GaAlO₃, isolated sheet by HSE06 => calculated band gap 3.1 eV